amorphous InGaZnO4 of low density (4.75 g/cm³), O atom (neighbours Ga at 1.82 Å (which has 3 O), Zn at 1.94 Å (4 O), In at 2.07 Å (5 O); 2.84 Å from the defect) at an O vacancy (charge 0; the missing O was bonded to 2 In and 1 Ga; nearest metals In at 1.7 Å, Ga at 1.7 Å, In at 1.8 Å, Zn at 3.4 Å and In at 3.8 Å) / LAK on r2SCAN geometries (remark: such values missed their lab check; a learned potential made the glass) / ¹⁷O quadrupole coupling C_Q (eQV_zz/h) 4.24 MHz / electric-field-gradient (EFG) asymmetry η 0.85